Simulation summary

Calculations on SiCH3* dissociation to CH3* + Si* at the (110) surface of tungsten with harmonic transition-state theory on optB88-vdW//rev-vdW-DF2 (remark: the same calculation in rev-vdW-DF2 missed its lab check on barriers) yield a log10 of the forward rate constant in s⁻¹ (200 °C) of -0.3, a log10 of the forward rate constant in s⁻¹ (300 °C) of 1.9, a log10 of the forward rate constant in s⁻¹ (400 °C) of 3.4 and a log10 of the backward rate constant in s⁻¹ (300 °C, per site at unit coverages) of 3.4. With harmonic transition-state theory on RPBE//rev-vdW-DF2, we obtain for the elementary step SiF4* → SiF3* + F* on Si-covered Mo(110) with 14.3 preadsorbed Si atoms per nm² (1.12 nm² cell) a log10 of the forward rate constant in s⁻¹ (200 °C) of -1.7, a log10 of the forward rate constant in s⁻¹ (300 °C) of 0.6, a log10 of the forward rate constant in s⁻¹ (400 °C) of 2.2, a log10 of the backward rate constant in s⁻¹ (300 °C, per site at unit coverages) of 2.4 and a log10 of the reaction probability per collision from the gas (300 °C) of -15.3. Calculations on the reaction Al(Me-amd)(C2H5)* → Al(C2H5)* + Me-amd* on Al/Ir-terminated IrAl(110) (Me-amd: N,N'-dimethylacetamidinate) with harmonic transition-state theory on rev-vdW-DF2 (remark: this method missed its lab check on barriers; the saddle has no imaginary mode on a rigid slab) yield a log10 of the forward rate constant in s⁻¹ (200 °C) of 10.7, a log10 of the forward rate constant in s⁻¹ (300 °C) of 11.1, a log10 of the forward rate constant in s⁻¹ (400 °C) of 11.4 and a log10 of the backward rate constant in s⁻¹ (300 °C, per site at unit coverages) of 9.8. With harmonic transition-state theory on r2SCAN+rVV10//rev-vdW-DF2, we obtain for the surface step MoF* + H* → Mo* + HF* over Si-terminated Mo3Si(110) (remark: the same calculation in rev-vdW-DF2 missed its lab check on barriers; the saddle is only one stage's, and another may be higher; DFT didn't follow the whole path) a log10 of the forward rate constant in s⁻¹ (200 °C, per site at unit coverages) of -3.3, a log10 of the forward rate constant in s⁻¹ (300 °C, per site at unit coverages) of -0.2, a log10 of the forward rate constant in s⁻¹ (400 °C, per site at unit coverages) of 1.8 and a log10 of the backward rate constant in s⁻¹ (300 °C, per site at unit coverages) of 13.1. With harmonic transition-state theory on r2SCAN+rVV10//rev-vdW-DF2, we obtain for the reaction Ru(dmbd)* → Ru* + dmbd* on Ru(0001) (dmbd: 2,3-dimethylbutadiene) (remark: the same calculation in rev-vdW-DF2 missed its lab check on barriers; DFT didn't follow the whole path) a log10 of the forward rate constant in s⁻¹ (200 °C) of 5.1, a log10 of the forward rate constant in s⁻¹ (300 °C) of 6.2, a log10 of the forward rate constant in s⁻¹ (400 °C) of 6.9 and a log10 of the backward rate constant in s⁻¹ (300 °C, per site at unit coverages) of 4.7. With harmonic transition-state theory on rev-vdW-DF2, we obtain for the Ni(CO)2* → Ni(CO)* + CO* step on the Ni/Si-terminated NiSi(010) slab (bulk axes ordered b < a < c) (remark: this method missed its lab check on barriers) a log10 of the forward rate constant in s⁻¹ (200 °C) of 12.2, a log10 of the forward rate constant in s⁻¹ (300 °C) of 12.3, a log10 of the forward rate constant in s⁻¹ (400 °C) of 12.3 and a log10 of the backward rate constant in s⁻¹ (300 °C, per site at unit coverages) of 9.6. Calculations on the reaction Al(Me-amd)* → Al* + Me-amd* on Al-terminated RuAl(100) (Me-amd: N,N'-dimethylacetamidinate) with harmonic transition-state theory on optB88-vdW//rev-vdW-DF2 (remark: the same calculation in rev-vdW-DF2 missed its lab check on barriers) yield a log10 of the forward rate constant in s⁻¹ (200 °C) of 10.5, a log10 of the forward rate constant in s⁻¹ (300 °C) of 11.1, a log10 of the forward rate constant in s⁻¹ (400 °C) of 11.6 and a log10 of the backward rate constant in s⁻¹ (300 °C, per site at unit coverages) of 9.4. Calculations on the reaction MoO2Br2* + H* → MoO2Br* + HBr* on Si-terminated tetragonal MoSi2(112) with harmonic transition-state theory on rev-vdW-DF2 (remark: this method missed its lab check on barriers) yield a log10 of the forward rate constant in s⁻¹ (200 °C, per site at unit coverages) of 0.9, a log10 of the forward rate constant in s⁻¹ (300 °C, per site at unit coverages) of 3.1 and a log10 of the forward rate constant in s⁻¹ (400 °C, per site at unit coverages) of 4.7. With harmonic transition-state theory on r2SCAN+rVV10//rev-vdW-DF2, we obtain for the reaction HCOOH* → HCO* + OH* on Rh(111) precovered with 6.0 CO per nm² (1.01 nm² cell) (remark: the same calculation in rev-vdW-DF2 missed its lab check on clean surfaces' barriers; the barrier may be too high, as the path starts above the reactants' lowest state; the slab's lower magnetic state isn't used) a log10 of the forward rate constant in s⁻¹ (200 °C) of 4.9, a log10 of the forward rate constant in s⁻¹ (300 °C) of 6.1, a log10 of the forward rate constant in s⁻¹ (400 °C) of 6.9 and a log10 of the backward rate constant in s⁻¹ (300 °C, per site at unit coverages) of 6.5. Calculations on the reaction Cu(cyclo[CH2CH2CHCHCH2CHCHCH])* → Cu* + cyclo[CH2CH2CHCHCH2CHCHCH]* on Al-terminated θ-CuAl2(001) with harmonic transition-state theory on rev-vdW-DF2 (remark: this method missed its lab check on barriers; the saddle has no imaginary mode on a rigid slab; the surface itself rearranges) yield a log10 of the forward rate constant in s⁻¹ (200 °C) of 7.4, a log10 of the forward rate constant in s⁻¹ (300 °C) of 8.4 and a log10 of the forward rate constant in s⁻¹ (400 °C) of 9.0. With harmonic transition-state theory on rev-vdW-DF2, we obtain for the reaction Ir(CH2CHCHCH2)(Cp)* + O* → Ir(Cp)* + CH2CHCH(CH2)O* on Ir(111) (remark: this method missed its lab check on barriers; the path may rise further; only an estimate, as no saddle converged) a log10 of the forward rate constant in s⁻¹ (200 °C, per site at unit coverages) of 4.8, a log10 of the forward rate constant in s⁻¹ (300 °C, per site at unit coverages) of 6.3, a log10 of the forward rate constant in s⁻¹ (400 °C, per site at unit coverages) of 7.3 and a log10 of the backward rate constant in s⁻¹ (300 °C, per site at unit coverages) of -17.3. With harmonic transition-state theory on RPBE//rev-vdW-DF2, we obtain for *Ta(C2H5)F4 → *Ta(C2H4)F4 + *H on Al3Ta(110) (Al-terminated) (remark: the barrier may be too low, as DFT didn't follow the whole path) a log10 of the forward rate constant in s⁻¹ (200 °C) of 5.1, a log10 of the forward rate constant in s⁻¹ (300 °C) of 6.4, a log10 of the forward rate constant in s⁻¹ (400 °C) of 7.3 and a log10 of the backward rate constant in s⁻¹ (300 °C, per site at unit coverages) of 7.8. With harmonic transition-state theory on RPBE//rev-vdW-DF2, we obtain for *CH2NH2 → *CHNH2 + *H on NiSi2(111) (Si-terminated) a log10 of the forward rate constant in s⁻¹ (200 °C) of -0.3, a log10 of the forward rate constant in s⁻¹ (300 °C) of 2.0, a log10 of the forward rate constant in s⁻¹ (400 °C) of 3.7 and a log10 of the backward rate constant in s⁻¹ (300 °C, per site at unit coverages) of 7.4. Calculations on the TiSi(210) surface reaction TiI4* → TiI3* + I* (Si-terminated slab, cell edges b < c < a) with harmonic transition-state theory on rev-vdW-DF2 (remark: this method missed its lab check on barriers) yield a log10 of the forward rate constant in s⁻¹ (200 °C) of 12.2, a log10 of the forward rate constant in s⁻¹ (300 °C) of 12.2, a log10 of the forward rate constant in s⁻¹ (400 °C) of 12.3, a log10 of the backward rate constant in s⁻¹ (300 °C, per site at unit coverages) of 10.5 and a log10 of the reaction probability per collision from the gas (300 °C) of 0.0. With harmonic transition-state theory on r2SCAN+rVV10//rev-vdW-DF2, we obtain for the reaction Al(C2H5)I* → AlI* + C2H5* on Al-terminated Al3Ti(110) (remark: the same calculation in rev-vdW-DF2 missed its lab check on barriers) a log10 of the forward rate constant in s⁻¹ (200 °C) of 7.7, a log10 of the forward rate constant in s⁻¹ (300 °C) of 8.5, a log10 of the forward rate constant in s⁻¹ (400 °C) of 9.0 and a log10 of the backward rate constant in s⁻¹ (300 °C, per site at unit coverages) of 12.8. With harmonic transition-state theory on RPBE//rev-vdW-DF2, we obtain for the reaction Pt(acac)2* + H* → Pt(acac)* + Hacac* on Si-terminated PtSi(011) (axes b < a < c) (Hacac: acetylacetone (enol), acac: acetylacetonate) (remark: a much lower path may exist; DFT didn't follow the whole path) a log10 of the forward rate constant in s⁻¹ (200 °C, per site at unit coverages) of -8.9, a log10 of the forward rate constant in s⁻¹ (300 °C, per site at unit coverages) of -5.3, a log10 of the forward rate constant in s⁻¹ (400 °C, per site at unit coverages) of -2.8 and a log10 of the backward rate constant in s⁻¹ (300 °C, per site at unit coverages) of -20.0. Calculations on the reaction Ti(C6H6)* → Ti(cyclo[CCHCHCHCHCH])* + H* on Si-terminated C54-TiSi2(111) with harmonic transition-state theory on optB88-vdW//rev-vdW-DF2 (remark: the same calculation in rev-vdW-DF2 missed its lab check on barriers; the barrier may be too low, as DFT didn't follow the whole path) yield a log10 of the forward rate constant in s⁻¹ (200 °C) of -6.6, a log10 of the forward rate constant in s⁻¹ (300 °C) of -3.3, a log10 of the forward rate constant in s⁻¹ (400 °C) of -1.0 and a log10 of the backward rate constant in s⁻¹ (300 °C, per site at unit coverages) of 1.0. Calculations on Ti(cyclo[CCHCHCHCHCH])(C6H6)* → Ti(C6H6)* + cyclo[CCHCHCHCHCH]* on the N/Ti-terminated TiN(100) surface with harmonic transition-state theory on RPBE//rev-vdW-DF2 yield a log10 of the forward rate constant in s⁻¹ (200 °C) of 5.1, a log10 of the forward rate constant in s⁻¹ (300 °C) of 6.5, a log10 of the forward rate constant in s⁻¹ (400 °C) of 7.5 and a log10 of the backward rate constant in s⁻¹ (300 °C, per site at unit coverages) of 9.2. Calculations on the decomposition of adsorbed BN to B and N adatoms over Ru/Si-terminated RuSi(110) (CsCl prototype) with harmonic transition-state theory on r2SCAN+rVV10//rev-vdW-DF2 (remark: the same calculation in rev-vdW-DF2 missed its lab check on barriers; the surface itself rearranges; only an estimate, as no saddle converged) yield a log10 of the forward rate constant in s⁻¹ (200 °C) of -3.5, a log10 of the forward rate constant in s⁻¹ (300 °C) of -0.7, a log10 of the forward rate constant in s⁻¹ (400 °C) of 1.3 and a log10 of the backward rate constant in s⁻¹ (300 °C, per site at unit coverages) of 6.6. With harmonic transition-state theory on RPBE//rev-vdW-DF2, we obtain for the surface reaction CH2CNHC_ads → CH2CNC_ads + H_ads on single-crystal Ni(111) a log10 of the forward rate constant in s⁻¹ (200 °C) of 1.9, a log10 of the forward rate constant in s⁻¹ (300 °C) of 3.9, a log10 of the forward rate constant in s⁻¹ (400 °C) of 5.3 and a log10 of the backward rate constant in s⁻¹ (300 °C, per site at unit coverages) of 2.2. Calculations on scission of IrH(PF3)3* into Ir(PF3)3* and H* on the (011) face of IrSi terminated by Si (axes b < a < c) with harmonic transition-state theory on rev-vdW-DF2 (remark: this method missed its lab check on barriers) yield a log10 of the forward rate constant in s⁻¹ (200 °C) of 13.0, a log10 of the forward rate constant in s⁻¹ (300 °C) of 13.1, a log10 of the forward rate constant in s⁻¹ (400 °C) of 13.1 and a log10 of the backward rate constant in s⁻¹ (300 °C, per site at unit coverages) of 9.7. Calculations on the reaction Rh(PF3)2* → Rh(PF3)* + PF3* on Al/Rh-terminated RhAl(110) with harmonic transition-state theory on r2SCAN+rVV10//rev-vdW-DF2 (remark: the same calculation in rev-vdW-DF2 missed its lab check on barriers; an earlier saddle may be higher) yield a log10 of the forward rate constant in s⁻¹ (200 °C) of 6.3, a log10 of the forward rate constant in s⁻¹ (300 °C) of 7.3, a log10 of the forward rate constant in s⁻¹ (400 °C) of 8.1 and a log10 of the backward rate constant in s⁻¹ (300 °C, per site at unit coverages) of 7.0.